First-principles data

Within PBE, CaGeMoO₆ [P312] is found to have a calculated E_gap of 1.87 eV.
Within MACE-MPA-0 (machine-learned potential), HfZrTi2O8 [Pm] is found to have a cell volume per atom of 11.8 A^3/atom.
Within PET-MAD-S 1.6 (machine-learned potential), GeScInTe₄ [I4̄m2] is found to have a ΔHf of -0.57 eV atom⁻¹.
Sn₂ZnS₂Se [P3m1] was studied in PBE, where its ΔHf equals -0.42 eV atom⁻¹.
Ge₂SSe [C2/m] was studied in PW91, where its cell volume per atom equals 21.9 A^3/atom.
Ga2CO [R-3m] was studied in PBE, where its cell volume per atom equals 10.7 A^3/atom.
Within PBE, WTiO₄ [Cmmm] (at 8 gigapascals) is found to have a cell volume per atom of 10.7 A^3/atom.
ScInGaN3 [C2/c] was studied in PBEsol, where its calculated direct band gap equals 1.541 eV.
Within PBEsol, Ge₄SeS₃ [Pm3̄m] is found to have a ΔHf of -0.27 eV atom⁻¹.
L10 FePd was studied in LAK, where its cell volume per atom equals 14.6 A^3/atom.
A15 Nb₃Ir was studied in PET-MAD-S 1.6 (machine-learned potential), where its ΔHf equals -0.46 eV atom⁻¹.
Within r2SCAN, NaNbSe₂ [P6₃/mmc] ((0001) in-plane biaxial strain of -2.4%) is found to have a mh* (harmonic average over directions) of 0.618 m_0.
MnZn4S5 [P3m1] (+4.5% shear strain between [0001] and [1-100]) was studied in LDA, where its largest local magnetic moment (spin contribution) equals 4.437 Bohr magnetons.
Sn₄S₇Te [R3m] was studied in HSE06, where its calculated E_gap equals 0.93 eV.
Within PBE+D3(BJ), WAs2 [I4/mmm] is found to have a lowest optical phonon frequency at Γ (imaginary shown as negative) of 143.2 1/cm.
Ge₅SiN₈ [F4̄3m] (-3% biaxial (001) strain at constant perpendicular cell length) was studied in PBEsol, where its calculated direct band gap equals 1.904 eV.